DFT results

According to ωB97M-V//ωB97X-D3(BJ), the gas-phase dissociative ionization e⁻ + SnH2Br → SnHBr + H⁺ + 2 e⁻ (remark: not checked against measurements) has a 0 K thermochemical limit for the reaction of 15.06 eV.
At the ωB97M-V//ωB97X-D3(BJ) level, the gas-phase dissociative electron attachment e⁻ + IrCp(cod) → IrCp⁻ + cod (cod: 1,5-cyclooctadiene) (remark: not checked against measurements) shows a 0 K thermochemical limit for the reaction of 4.06 eV.
At the ωB97M-V//ωB97X-D3(BJ) level, the gas-phase dissociative ionization e⁻ + WCl5(NHMe) → WCl4(NHMe)⁺ + Cl + 2 e⁻ (remark: not checked against measurements) shows a 0 K thermochemical limit for the reaction of 10.16 eV.
According to ωB97M-V//ωB97X-D3(BJ), the gas-phase electron–OsOCl2 collision process yielding the OsOCl⁺ fragment ion, a neutral Cl atom and 2 free electrons (remark: not checked against measurements; includes a large, rough spin-orbit shift; a ground state's spin is unsure) has a 0 K thermochemical limit for the reaction of 13.12 eV.
According to ωB97M-V//ωB97X-D3(BJ), the gas-phase dissociative ionization e⁻ + GeClBr3 → GeClBr2 + Br⁺ + 2 e⁻ (remark: not checked against measurements) has a 0 K thermochemical limit for the reaction of 14.72 eV.
According to B2GP-PLYP-D3(BJ)//ωB97X-D3(BJ), the appearance of F⁺ from gaseous GaF2Br under electron impact (co-products: GaFBr + 2 e⁻) (remark: not checked against measurements) has a 0 K thermochemical limit for the reaction of 22.50 eV.
At the ωB97M-V//ωB97X-D3(BJ) level, the electron-induced dipolar dissociation of gaseous AsOF into O⁻ and AsF⁺ (remark: not checked against measurements) shows a 0 K thermochemical limit for the reaction of 13.23 eV.
According to PBE0-D3(BJ)//ωB97X-D3(BJ), the gas-phase dissociative electron attachment e⁻ + AsH2(tBu) → AsH(tBu)⁻ + H (remark: not checked against measurements) has a 0 K thermochemical limit for the reaction of 2.00 eV.
According to B2GP-PLYP-D3(BJ)//ωB97X-D3(BJ), the gas-phase electron–RuHCl collision process yielding the RuH⁺ fragment ion, a neutral Cl atom and 2 free electrons (remark: not checked against measurements; a ground state's spin is unsure) has a 0 K thermochemical limit for the reaction of 11.63 eV.
According to r²SCAN-D4//ωB97X-D3(BJ), the gas-phase dissociative ionization e⁻ + IrMe(CO) → Ir(CO) + CH3⁺ + 2 e⁻ (remark: not checked against measurements) has a 0 K thermochemical limit for the reaction of 12.51 eV.
According to PBE0-D3(BJ)//ωB97X-D3(BJ), the gas-phase dissociative electron attachment e⁻ + Ge(OH)(OtBu) → Ge(OH)⁻ + OtBu (remark: not checked against measurements) has a 0 K thermochemical limit for the reaction of 3.21 eV.
At the ωB97M-V//ωB97X-D3(BJ) level, the gas-phase dissociative electron attachment e⁻ + CH2=CHCN → CHCHCN + H⁻ (parent molecule: acrylonitrile) (remark: not checked against measurements) shows a 0 K thermochemical limit for the reaction of 4.08 eV.
According to r²SCAN-D4//ωB97X-D3(BJ), the gas-phase dissociative ionization e⁻ + C6H6 → Ph⁺ + H + 2 e⁻ (parent molecule: benzene) has a 0 K thermochemical limit for the reaction of 12.80 eV.
At the B2GP-PLYP-D3(BJ)//ωB97X-D3(BJ) level, the gas-phase dissociative electron attachment e⁻ + Co(allyl)(CO)3 → Co(CO)3⁻ + allyl (remark: not checked against measurements; the double hybrid and the other functionals disagree) shows a 0 K thermochemical limit for the reaction of -0.78 eV.
According to CCSD(T)//ωB97X-D3(BJ), the gas-phase dissociative electron attachment e⁻ + PhNHMe → C7H8N⁻ (SMILES C[N]c1ccccc1) + H (parent molecule: N-methylaniline) (remark: not checked against measurements) has a 0 K thermochemical limit for the reaction of 2.17 eV.
According to CCSD(T)//ωB97X-D3(BJ), the gas-phase ion-pair formation e⁻ + AsH2(NHtBu) → AsH(NHtBu)⁺ + H⁻ + e⁻ (remark: not checked against measurements) has a 0 K thermochemical limit for the reaction of 8.81 eV.
According to CCSD(T)//ωB97X-D3(BJ), the gas-phase ion-pair formation e⁻ + CrOF → CrO⁺ + F⁻ + e⁻ (remark: not checked against measurements; some of this molecule's thresholds have a large triples correction; spin-contaminated) has a 0 K thermochemical limit for the reaction of 10.60 eV.
According to B2GP-PLYP-D3(BJ)//ωB97X-D3(BJ), the gas-phase dissociative electron attachment e⁻ + AlCl2(SMe) → AlCl(SMe)⁻ + Cl (remark: not checked against measurements) has a 0 K thermochemical limit for the reaction of 2.93 eV.
According to B2GP-PLYP-D3(BJ)//ωB97X-D3(BJ), the gas-phase dissociative electron attachment e⁻ + Ru(allyl)I(CO)2 → Ru(allyl)(CO)2⁻ + I (remark: not checked against measurements) has a 0 K thermochemical limit for the reaction of 0.10 eV.
At the ωB97M-V//ωB97X-D3(BJ) level, the dissociative attachment process e + ReO2H → H⁻ + ReO2 in the gas phase (remark: not checked against measurements; a ground state's spin is unsure) shows a 0 K thermochemical limit for the reaction of 2.57 eV.
According to r²SCAN-D4//ωB97X-D3(BJ), the gas-phase dissociative electron attachment e⁻ + Hmmp → mmp⁻ + H (parent molecule: 1-methoxy-2-methyl-2-propanol, mmp: 1-methoxy-2-methyl-2-propoxyl radical) (remark: not checked against measurements) has a 0 K thermochemical limit for the reaction of 2.43 eV.
According to B2GP-PLYP-D3(BJ)//ωB97X-D3(BJ), the gas-phase dissociative electron attachment e⁻ + GaH3(SMe2) → GaH2(SMe2)⁻ (as loosely held pieces) + H (remark: not checked against measurements) has a 0 K thermochemical limit for the reaction of 2.74 eV.
According to r²SCAN-D4//ωB97X-D3(BJ), the gas-phase ion-pair formation e⁻ + (SiMeCl2)2 → CH3SiClSiCl2CH3⁺ (rearranged) + Cl⁻ + e⁻ (parent molecule: 1,1,2,2-tetrachloro-1,2-dimethyldisilane) (remark: not checked against measurements) has a 0 K thermochemical limit for the reaction of 7.88 eV.
According to r²SCAN-D4//ωB97X-D3(BJ), the reaction Al(SiH3)Cl2(g) + e⁻ → AlCl2⁻(g) + SiH3(g) (remark: not checked against measurements) has a 0 K thermochemical limit for the reaction of 0.69 eV.